Simulation summary

When HgCd2Te2Se (space group #119) (wavelength: 850, thickness: 600, diameter: 5, bias: 1.2, gap: HSE06, bands: hse06, hole mobility: 27) is calculated with a device simulation on DFT inputs (remark: with an input set by hand), the μ_p in the photodiode is 27.0 cm²/Vs.

When Ag2InGaO4 (space group P-3m1) (wavelength: 355, thickness: 2000, diameter: 80, bias: 5, gap: HSE06, bands: semilocal, hole mobility: 23) is calculated with a device simulation on DFT inputs (remark: with an input set by hand), the μ_p in the photodiode is 23.0 cm²/Vs.

When dilithium metasilicate (space group #36) is calculated with AMSET (on r2SCAN's bands), the μ_p in the photodiode is 6.1 cm²/Vs.

When Ag2TeO3 (space group P21/c) (wavelength: 355, thickness: 2000, diameter: 50, bias: 3, gap: HSE06, bands: semilocal, electron mobility: 40) is calculated with AMSET (on r2SCAN's bands) (remark: with an input set by hand), the μ_p in the photodiode is 1.7 cm²/Vs.